DD-r2SCAN gives N on O's site next to a vacancy of In in bixbyite In2O3 (space group Ia-3) (on the In site with 6 O neighbours at a mean 2.19 Å, net spin 0 μB at charge +2 and 1 μB at charge +1) (remark: it has rearranged away from the named sites; one charge is never the lowest (negative U); the host also self-traps holes; such values missed their lab check) a photon energy of vertical emission on hole capture at charge +1, if radiative of 1.10 eV.

HISS gives an iron atom occupying a boron lattice site (Fe_B) in boron nitride (space group F-43m, #216) (overall spin moment 0 μB when the defect charge is +1, 1 μB when it is 0, metastable arrangement when it is 0) (remark: a lower electronic state was found; such values missed their lab check) a vertical transition energy for radiative electron capture, initial charge state +1 of 3.90 eV, a vertical absorption energy for exciting an electron from the defect at charge 0 to the conduction band of 5.19 eV, a photon energy of vertical emission on hole capture at charge 0, if radiative of 1.46 eV and a vertical valence-band-to-defect transition energy, initial charge +1 of 2.76 eV.

r2SCAN gives a cobalt atom occupying a titanium lattice site (Co_Ti) in rutile (titanium(IV) oxide) (M_tot = 4 μ_B at q = -1, M_tot = 3 μ_B at q = -2) (remark: the spin is unsure; a lower electronic state was found; depends on the cell's size; the host also self-traps holes; such energies were too low in their lab check) a photon energy of vertical emission on hole capture at charge -2, if radiative of 0.28 eV and a vertical valence-band-to-defect transition energy, initial charge -1 of 1.46 eV.

r2SCAN predicts that an antimony atom occupying a silicon lattice site (Sb_Si) in sinoite (disilicon dinitride oxide) (M_tot = 1 μ_B at q = 0, M_tot = 0 μ_B at q = -1) (remark: such energies were too low in their lab check) has a vertical transition energy for radiative electron capture, initial charge state 0 of 1.69 eV, a vertical absorption energy for exciting an electron from the defect at charge -1 to the conduction band of 4.17 eV, a photon energy of vertical emission on hole capture at charge -1, if radiative of 1.46 eV and a vertical valence-band-to-defect transition energy, initial charge 0 of 3.93 eV.

HSE06 predicts that the titanium–nitrogen complex (Ti_Hf–Nᵢ) in monoclinic hafnium(IV) oxide (space group P2₁/c, #14) (overall spin moment 0 μB when the defect charge is +1, 1 μB when it is 0, metastable arrangement when it is 0) (remark: one charge is never the lowest (negative U); such energies were too low in their lab check) has a vertical transition energy for radiative electron capture, initial charge state +1 of 1.18 eV and a vertical absorption energy for exciting an electron from the defect at charge 0 to the conduction band of 3.08 eV.

HSE06 predicts that the sulfur–vacancy complex (S_N–V_N) in gallium mononitride (M_tot = 0 μ_B at q = +2, M_tot = 1 μ_B at q = +1) (remark: the pair isn't bound at some charges; such energies were too low in their lab check) has a vertical transition energy for radiative electron capture, initial charge state +2 of 0.11 eV, a vertical absorption energy for exciting an electron from the defect at charge +1 to the conduction band of 1.59 eV, a photon energy of vertical emission on hole capture at charge +1, if radiative of 1.63 eV and a vertical valence-band-to-defect transition energy, initial charge +2 of 3.11 eV.

HISS predicts that Cu on La's site in hexagonal La2O3 (space group P-3m1) (net spin 1 μB at charge +1 and 0 μB at charge 0) (remark: it has rearranged away from the named sites; the same atoms are lower as another defect; such values missed their lab check) has a vertical transition energy for radiative electron capture, initial charge state +1 of 3.42 eV and a vertical absorption energy for exciting an electron from the defect at charge 0 to the conduction band of 5.79 eV.

HISS predicts that an aluminum atom occupying a zirconium lattice site (Al_Zr) in ordered Hf₀.₅Zr₀.₅O₂ (space group Pc, #7) (M_tot = 1 μ_B at q = 0, M_tot = 0 μ_B at q = -1) (remark: the same atoms are lower as another defect; such values missed their lab check) has a vertical transition energy for radiative electron capture, initial charge state 0 of 3.27 eV and a vertical absorption energy for exciting an electron from the defect at charge -1 to the conduction band of 6.47 eV.

HSE06 predicts that the sulfur–vacancy pair (S_Ge–V_Ge) in germanium (M_tot = 1 μ_B at q = -1, M_tot = 0 μ_B at q = -2) (remark: less sure for a partly filled level; depends on the cell's size; such energies were too low in their lab check) has a vertical transition energy for radiative electron capture, initial charge state -1 of 0.28 eV, a vertical absorption energy for exciting an electron from the defect at charge -2 to the conduction band of 0.39 eV, a photon energy of vertical emission on hole capture at charge -2, if radiative of 0.40 eV and a vertical valence-band-to-defect transition energy, initial charge -1 of 0.51 eV.

HISS gives the magnesium–hydrogen complex (Mg_Al–Hᵢ) in aluminium nitride (M_tot = 1 μ_B at q = +1, M_tot = 0 μ_B at q = 0) (remark: such values missed their lab check) a vertical transition energy for radiative electron capture, initial charge state +1 of 5.07 eV and a vertical valence-band-to-defect transition energy, initial charge +1 of 1.55 eV.

HISS predicts that an iron atom occupying a magnesium lattice site (Fe_Mg) in magnesium monoxide (M_tot = 5 μ_B at q = +1, M_tot = 4 μ_B at q = 0) (remark: such values missed their lab check) has a vertical transition energy for radiative electron capture, initial charge state +1 of 3.20 eV, a vertical absorption energy for exciting an electron from the defect at charge 0 to the conduction band of 5.84 eV, a photon energy of vertical emission on hole capture at charge 0, if radiative of 1.97 eV and a vertical valence-band-to-defect transition energy, initial charge +1 of 4.62 eV.

DD-r2SCAN gives a boron atom occupying a silicon lattice site (B_Si) in zircon-type hafnium(IV) silicate (M_tot = 2 μ_B at q = +1, M_tot = 1 μ_B at q = 0) (remark: the same atoms are lower as another defect; such values missed their lab check) a vertical transition energy for radiative electron capture, initial charge state +1 of 5.56 eV and a vertical valence-band-to-defect transition energy, initial charge +1 of 3.03 eV.

HISS predicts that Li on Al's site in α-Al2O3 (space group R-3c) (net spin 2 μB at charge +2 and 1 μB at charge +1) (remark: such values missed their lab check) has a vertical transition energy for radiative electron capture, initial charge state +2 of 6.96 eV and a vertical valence-band-to-defect transition energy, initial charge +2 of 2.49 eV.

r2SCAN gives the boron–magnesium complex (B_C–Mg_Si) in 4H-carborundum (on the quasi-cubic site of C and the quasi-cubic site of Si, net spin 1 μB at charge +2 and 2 μB at charge +1) (remark: it has rearranged away from the named sites; one charge is never the lowest (negative U); the same atoms are lower as another defect; such energies were too low in their lab check) a vertical transition energy for radiative electron capture, initial charge state +2 of 1.04 eV, a vertical absorption energy for exciting an electron from the defect at charge +1 to the conduction band of 1.88 eV, a photon energy of vertical emission on hole capture at charge +1, if radiative of 0.73 eV and a vertical valence-band-to-defect transition energy, initial charge +2 of 1.57 eV.

HISS predicts that the silicon–hydrogen complex (Si_N–Hᵢ) in beta-trisilicon tetranitride (at the N site with 3 Si neighbors (average distance 1.74 Å), spin moment 1 μB in the -1 charge state and 0 μB in the -2 charge state, with the -2 charge state in a metastable structure) (remark: one charge is never the lowest (negative U); the pair isn't bound at some charges; such values missed their lab check) has a vertical transition energy for radiative electron capture, initial charge state -1 of 0.32 eV, a vertical absorption energy for exciting an electron from the defect at charge -2 to the conduction band of 2.56 eV, a photon energy of vertical emission on hole capture at charge -2, if radiative of 4.07 eV and a vertical valence-band-to-defect transition energy, initial charge -1 of 6.31 eV.

DD-r2SCAN predicts that B on Si's site next to Ga on Si's site in diamond cubic Si (space group Fd-3m) (net spin 0 μB at charge 0 and 1 μB at charge -1) (remark: the spin is unsure; such values missed their lab check) has a vertical transition energy for radiative electron capture, initial charge state 0 of 0.60 eV and a vertical valence-band-to-defect transition energy, initial charge 0 of 0.55 eV.

HISS gives the tin–vacancy complex (Sn_Si–V_Si) in α-quartz silicon(IV) oxide (overall spin moment 1 μB when the defect charge is -1, 0 μB when it is -2, metastable arrangement when it is -2) (remark: the same atoms are lower as another defect; it has rearranged away from the named sites; such values missed their lab check) a vertical transition energy for radiative electron capture, initial charge state -1 of 2.76 eV, a vertical absorption energy for exciting an electron from the defect at charge -2 to the conduction band of 6.32 eV, a photon energy of vertical emission on hole capture at charge -2, if radiative of 2.65 eV and a vertical valence-band-to-defect transition energy, initial charge -1 of 6.22 eV.

HSE06 predicts that a cadmium atom occupying a zirconium lattice site (Cd_Zr) in m-zirconium(IV) oxide (M_tot = 2 μ_B at q = +2, M_tot = 1 μ_B at q = +1) (remark: the same atoms are lower as another defect; such energies were too low in their lab check) has a vertical transition energy for radiative electron capture, initial charge state +2 of 3.78 eV.

HISS gives the sulfur–vacancy complex (S_As–V_As) in gallium monoarsenide (M_tot = 0 μ_B at q = +2, M_tot = 1 μ_B at q = +1) (remark: one charge is never the lowest (negative U); the pair isn't bound at some charges; such values missed their lab check) a vertical transition energy for radiative electron capture, initial charge state +2 of 0.32 eV, a vertical absorption energy for exciting an electron from the defect at charge +1 to the conduction band of 1.50 eV, a photon energy of vertical emission on hole capture at charge +1, if radiative of 0.21 eV and a vertical valence-band-to-defect transition energy, initial charge +2 of 1.39 eV.

HISS gives an iron atom occupying a germanium lattice site (Fe_Ge) in argutite (germanium(IV) oxide) (overall spin moment 4 μB when the defect charge is 0, 5 μB when it is -1, metastable arrangement when it is 0) (remark: such values missed their lab check) a vertical transition energy for radiative electron capture, initial charge state 0 of 2.63 eV, a vertical absorption energy for exciting an electron from the defect at charge -1 to the conduction band of 4.90 eV, a photon energy of vertical emission on hole capture at charge -1, if radiative of 0.14 eV and a vertical valence-band-to-defect transition energy, initial charge 0 of 2.41 eV.

r2SCAN gives Ir on Ga's site in zinc-blende GaP (space group F-43m) (net spin 3 μB at charge -1 and 2 μB at charge -2) (remark: the spin is unsure; such energies were too low in their lab check) a vertical transition energy for radiative electron capture, initial charge state -1 of 0.12 eV, a vertical absorption energy for exciting an electron from the defect at charge -2 to the conduction band of 0.49 eV, a photon energy of vertical emission on hole capture at charge -2, if radiative of 1.36 eV and a vertical valence-band-to-defect transition energy, initial charge -1 of 1.72 eV.